Computed values

- CoCr$_2$O$_4$ spinel, T/K = 600: r2SCAN+U lattice thermal conductivity 23 W/(m K), isotopically pure lattice thermal conductivity 23 W/(m K), lattice thermal conductivity in 100 nm grains 12 W/(m K), lattice thermal diffusivity 6.2 mm²/s, isochoric heat capacity 3.65 MJ/(m³ K), heat capacity weighted anharmonic linewidth percent of frequency 1.1
- ErCl3 in C2/m, at 300 K: r2SCAN+rVV10 frequency below which heat is carried (50%) 29 cm-1, frequency below which heat is carried (90%) 98 cm-1
- Ag$_2$CdO$_4$ in I4$_1$/amd, No. 141, T/K = 600: DFT (r2SCAN) frequency below which heat is carried in 100 nm grains (50%) 103 cm-1, frequency below which heat is carried in 100 nm grains (90%) 235 cm-1
- SrAu$_2$O$_4$ in I4$_1$/a, No. 88: DFT (r2SCAN) electronic permittivity 5.84, ionic permittivity 3.72, refractive index 2.42, birefringence 0.350, reflectance below the gap 0.172, electronic polarisability 14.5 Å³ per formula unit
- K2PtS2 in Immm, at 600 K: DFT (r2SCAN) median free path (heat carriers) 7.0 nm, median speed (heat carriers) 2.3 km/s, median lifetime (heat carriers) 3.0 ps
- CuTiO$_3$ in P$\bar{1}$, No. 2, T/K = 600: DFT (r2SCAN) cubic forces at classical thermal displacements percent of harmonic 22, four phonon percent of heat carrying phonons scattering 18, tunnelling percent of conductivity 19
- ScI$_3$ in R$\bar{3}$, No. 148, T/K = 600: r2SCAN+rVV10 frequency below which heat is carried (50%) 28 cm-1, frequency below which heat is carried (90%) 75 cm-1
- CaSb2S4 in C2: r2SCAN and r2SCAN+rVV10 (remark: signs depend on the cell's orientation) ions' part of the Pockels coefficient (r63) 3.36 pm/V, ions' part of the Pockels coefficient (r41) 2.79 pm/V, ions' part of the Pockels coefficient (r22) -1.73 pm/V, ions' part of the Pockels coefficient (r32) 0.67 pm/V, ions' part of the Pockels coefficient (r12) -0.70 pm/V, ions' part of the Pockels coefficient (r61) -0.49 pm/V
- Y$_2$BeO$_4$ in Pnma, No. 62: DFT (r2SCAN) mean on site force constant (Y) 243 N/m, mean on site force constant (Be) 309 N/m, mean on site force constant (O) 208 N/m
- Ca$_2$Si$_9$B$_{36}$C in Cm, No. 8, T/K = 600: DFT (r2SCAN) cubic forces at classical thermal displacements percent of harmonic 20, four phonon percent of heat carrying phonons scattering 3, tunnelling percent of conductivity 5
- Ba$_2$PrRuO$_6$ in C2/m, No. 12, T/K = 300: DFT (r2SCAN) frequency below which heat is carried in 100 nm grains (50%) 111 cm-1, frequency below which heat is carried in 100 nm grains (90%) 339 cm-1
- C$_6$H$_6$CdINO$_3$ in P$\bar{1}$, No. 2, electron carriers: r2SCAN with spin–orbit coupling (remark: The electrons are so heavy that they may hop rather than move in bands, which the calculation assumes) highest power factor over relaxation time (300 K) 4.4 ×10¹⁰ W/(m K² s), highest power factor over relaxation time (600 K) 4.2 ×10¹⁰ W/(m K² s), highest power factor over relaxation time (900 K) 4.0 ×10¹⁰ W/(m K² s)
- Sr$_2$PdZrO$_6$ in P2$_1$/c, No. 14, electron carriers: HSE06 with spin–orbit coupling Seebeck coefficient at 900 K (doping 1e+18 per cm³) -730 μV/K, Seebeck coefficient at 900 K (doping 1e+19 per cm³) -532 μV/K, Seebeck coefficient at 900 K (doping 1e+20 per cm³) -334 μV/K, Seebeck coefficient at 900 K (doping 1e+21 per cm³) -138 μV/K
- V$_6$O$_7$F$_5$ in P1, No. 1: r2SCAN+U and HSE06 (remark: signs depend on the cell's orientation) piezoelectric stress coefficient (e11) 0.11 C/m², piezoelectric stress coefficient (e12) -0.17 C/m², piezoelectric stress coefficient (e13) 0.05 C/m², piezoelectric stress coefficient (e14) 0.04 C/m², piezoelectric stress coefficient (e15) -0.27 C/m², piezoelectric stress coefficient (e16) -0.25 C/m²
- Ni(SO$_4$)$_2$ in C2/m, No. 12: r2SCAN+U+rVV10 and PBEsol+U static dielectric constant 12
- orthorhombic Y$_2$Mo$_3$O$_{12}$ in Pbcn, No. 60: DFT (r2SCAN) mean on site force constant (Y) 217 N/m, mean on site force constant (Mo) 1005 N/m, mean on site force constant (O) 260 N/m